ωB97X-D3(BJ) run on saddle point of the gas-phase TaCl5 + (CH3)3CNH2 → Ta((CH3)3CNH)Cl4 + HCl protolysis step, on the singlet potential energy surface finished: Ta-Cl distance (breaking bond) = 2.82 Å, Ta-Cl Mayer bond order (breaking bond) = 0.39, H-N distance (breaking bond) = 1.68 Å, H-N Mayer bond order (breaking bond) = 0.14, Ta-N distance (forming bond) = 2.04 Å, Ta-N Mayer bond order (forming bond) = 0.99
DFT (r2SCAN) run on a-InGaZnO4 (cooling rate 270 K/ps), O atom (bonded to 1 Ga and 2 Zn at 1.80 to 1.97 Å), defect-free, melt-quenched sample 3 (remark: such values missed their lab check; a learned potential made the glass) finished: quadrupole coupling C_Q of ¹⁷O = 4.02 MHz, field-gradient asymmetry η = 0.73
rev-vdW-DF2 run on the reaction CH3CHCH* → CH3CCH* + H* on Mo/N-terminated β-Mo2N(001) (remark: not checked against measurements) finished: reaction energy (each species adsorbed separately) = -0.12 eV
r2SCAN ΔSCF on r2SCAN+rVV10 geometries run on a-SiO2 (4.1 OH/nm²), N atom (in C4H13N2Si; bonded to 2 C and Si) of the adsorbed product of the step O-H* + SiH(NMe2)3 → O-SiH(NMe2)2* + HNMe2, θ = 0.69 nm⁻² (remark: its lab check passed, but had no case like this; one small patch, and a learned potential made the glass; the surface is metastable, as it has a lower form; the product may have lower forms) finished: core-level N 1s binding energy (from the vacuum level of the adsorbate-free surface, calibrated to one measured line) = 404.12 eV
CCSD(T)//PBE0-D3(BJ) run on gas-phase reaction AlMe2F → AlMeF + Me (remark: not checked against measurements) finished: bond dissociation enthalpy at 298 K = 347.1 kJ/mol
r2SCAN+rVV10 run on wurtzite AlN with Sc on 16.7% of the cation sites, with the dopants filling whole columns along c, stress-free, Al40Sc8N48 cell, lowest unconstrained path found for polarization reversal in 48 formula units finished: volume per cation site (at the transition state) = 22.17 Å³, c/a ratio (at the transition state) = 1.566, theoretical band gap (at the transition state) = 3.4 eV
RPBE ΔSCF on r2SCAN+rVV10 geometries run on clean Mo(110), C atom (bonded to H, 2 C and Mo; one of 6 alike) of intact adsorbed Mo(C6H6)2, θ = 0.89 nm⁻² (remark: not checked against measurements; partly dissociated, with a bond stretched by over 18%; at best metastable, as a reacted form is lower) finished: core-level C 1s binding-energy shift (relative to C bonded to H, 2 C and Mo in gaseous Mo(C6H6)2, after adding the adsorbate-free surface's work function) = -0.85 eV
ωB97M-V//r2SCAN+rVV10 run on amorphous Si3N4 with 4.3×10¹⁴ cm⁻² NH2 and 4.3×10¹⁴ cm⁻² NH, reaction N-H* + IiPr → N* and (IiPr·H)* (IiPr = 1,3-diisopropylimidazol-2-ylidene), simulation cell cross-section 2.33 nm² (remark: not checked against measurements; its edge-sharing tetrahedra may be unusually reactive; one patch of a glass that a learned potential made; the slab has a lower form) finished: reaction energy (from the separated reactants to the adsorbed products) = -0.84 eV
r2SCAN-D4//ωB97X-D3(BJ) run on gaseous ZrF4(NH3), name: amminetetrafluorozirconium (remark: not checked against measurements; the ion is at best metastable; a dipole-bound anion wouldn't show in this basis) finished: adiabatic electron affinity = 0.02 eV
r2SCAN+rVV10 run on BPSG oxide with atomic ratios B/Si = 3/14 and P/Si = 2/14 (simulation cell Si28B6P4O75), reaction B-O + H2O → B-OH + H-O of one molecule with one B-O bond, at one 1.37 Å bond picked as typical, with the attacked B bonded to 3 O, and the leaving O to 1 B and 1 Si at an angle of 138° to the bond, before the molecule comes (remark: the glass is a bond-switching model) finished: Bader charge of the attacked B = 2.44 e, Bader charge of the leaving O = -1.64 e
ωB97M-V/SMD//B3LYP-D4 with 12 explicit outer waters run on acid dissociation [Cu(NH2OH)(H2O)3]⁺ ⇌ [Cu(NH2OH)(OH)] + 2 H2O + H⁺ in water, ligand, in any protonation state: hydroxylamine (remark: this method missed its lab check; the method's mean absolute error on like measurements is 1.6 log units) finished: pKa at 25 °C = 9.2, standard Gibbs energy of reaction at 25 °C = 52.4 kJ/mol
r2SCAN with semicore states run on amorphous Ga-Zn oxide (Ga:Zn = 5:1), Ga atom (bonded to 5 O at 1.86 to 2.10 Å), defect-free, quenched sample 2 (remark: such values missed their lab check; a learned potential made the glass) finished: quadrupole coupling C_Q of ⁷¹Ga = -17.8 MHz
harmonic transition-state theory on optB88-vdW//rev-vdW-DF2 run on I atom transfer from adsorbed CH3I to the Si-terminated (112) surface of tetragonal MoSi2, leaving CH3* (remark: the same calculation in rev-vdW-DF2 missed its lab check on barriers) finished: log10 of the forward rate constant in s⁻¹ (200 °C) = 7.5, log10 of the forward rate constant in s⁻¹ (300 °C) = 8.3, log10 of the forward rate constant in s⁻¹ (400 °C) = 8.8, log10 of the backward rate constant in s⁻¹ (300 °C, per site at unit coverages) = -9.5, log10 of the reaction probability per collision from the gas (300 °C) = -2.0
B2GP-PLYP-D3(BJ)//ωB97X-D3(BJ) run on the gas-phase dissociation Co(EtCp)2 → Co(EtCp) + EtCp (remark: not checked against measurements) finished: bond dissociation energy at 0 K = 3.83 eV
DFT (r2SCAN) run on HfO2:Sr (Pca2₁, 3.12% cation-site substitution, 1.56% of O sites vacant for charge balance), film orientation (001), biaxial strain -2%, alloy model: one Hf31SrO63 SQS, domain state: single, tensor axes: 1 = long axis, 3 = P direction from the fluorite reference (remark: not checked against measurements) finished: piezoelectric constant d33,f of a clamped film (along its normal) = -1.67 pm/V
HSE06 ΔSCF on r2SCAN geometries run on amorphous In-Ga-Zn-O (In:Ga:Zn = 2:1:3), O atom (of a hydroxyl; neighbours Zn at 2.16 Å (which has 6 O), In at 2.19 Å (5 O), Zn at 2.28 Å (5 O); H at 0.974 Å; 0.97 Å from the defect) at interstitial H (charge -1; as a hydroxyl; nearest metals Zn at 2.5 Å, Zn at 2.5 Å, Zn at 2.6 Å, In at 2.7 Å and In at 2.7 Å) (remark: a learned potential made the glass; metals trap two of the electrons, and in HSE06 such forms are almost never as stable as charge +1; includes a lasting rearrangement of the glass; without the cell's charged background, about 0.2 eV higher per unit of positive charge) finished: core-level O 1s binding-energy shift (relative to its element's mean in the defect-free film) = 0.82 eV
r2SCAN+rVV10 run on ZrO2:Ca (Pca2₁, 3.12% cation-site substitution, 1.56% of O sites vacant for charge balance), biaxially strained (-1%) (111) film, single Zr31CaO63 SQS, coherent polarization reversal, O-crossing path through Pbcm (cation planes traversed) finished: volume per cation site (at the transition state) = 33.11 Å³, theoretical band gap (at the transition state) = 3.7 eV
r2SCAN+rVV10 run on polar orthorhombic (Pca21) ZrO2 with Ga on 6.25% of the cation sites and compensating vacancies on 1.56% of the O sites, stress-free, one quasi-random Zr30Ga2O63 cell, uniform polarization reversal with oxygen crossing the cation planes, through Pbcm (remark: not checked against measurements) finished: switching barrier = 124.1 meV per formula unit, energy of the reversed state relative to the start, with the dopants left in place = 9.9 meV per formula unit, spontaneous polarization (half the charge switched along c) = 71.8 μC/cm²
r2SCAN+rVV10 run on a rearranged form of hydroxylated hexagonal La2O3(0001), with OH, after adsorbing 5.0 HCl per nm², 1.20 nm² cell (remark: a rebuilt layer, which a real surface needn't reach; from a provisional projection) finished: mean ICOHP of the intact back bonds to La before the modification (surface O bonded to 1 H of the added atoms) = -3.16 eV, mean ICOHP of the intact back bonds to La after the modification (surface O bonded to 1 H of the added atoms) = -2.11 eV
DFT (r2SCAN) run on InAl7N8 (Cm), Ge on Al's site, an ordered alloy, on the 4b site with 4 N neighbours at a mean 1.89 Å (remark: this charge state isn't settled) finished: distance from the Ge atom to its nearest neighbour, N (charge 0) = 1.95 Å, displacement of the Ge atom from the lattice site (charge 0) = 0.20 Å
DD-r2SCAN run on Si, aluminum interstitial defect, spin state with total moment 1 μB for defect charge +2 and 0 μB for defect charge +1 finished: transition level above valence band (+2/+1) = 0.20 eV, transition level below conduction band (+2/+1) = 0.94 eV [lab value: Si (Fd-3m): defect level above the valence band = 0.17 eV (for Al, interstitial Al, tetrahedral site, double donor (+/++), approximate, DLTS and EPR)]
hybrid DFT (HSE06) run on monoclinic HfO2 (P21/c), silicon atom occupying a hafnium lattice site, charge +1, spin 1/2, about C1 symmetry, nucleus: Hf with 7 O at 2.02 to 2.39 Å, 2.07 Å from the atom with the most spin (remark: the isotropic part lacks core polarization) finished: principal ¹⁷⁷Hf hyperfine value (smallest in size) = -21.6 MHz, principal ¹⁷⁷Hf hyperfine value (middle in size) = -22.5 MHz, principal ¹⁷⁷Hf hyperfine value (largest in size) = -25.0 MHz
ωB97M-V//ωB97X-D3(BJ) run on the gas-phase dissociation SeS2⁻ → SeS⁻ + S (remark: not checked against measurements) finished: dissociation energy at 0 K = 3.13 eV
transition-state theory on HSE06-D3(BJ)//r2SCAN+rVV10 run on a-Al2O3 (7.2 OH/nm²), isopropoxodimethylaluminium adsorbed on a full inhibitor layer of bis(dimethylamino)dimethylsilane (bound by SiMe2(NMe2)2 + H* → SiC4H12N* + C2H7N; 1.8 per nm²), in-plane cell area 1.11 nm², pressure of the gas 10 Pa (remark: not checked against measurements; one patch of a glass that a learned potential made; the slab has a lower form; with estimated vibrations) finished: log10 of the equilibrium fractional coverage by the intact molecule, ignoring reactions (250 °C) = 0.0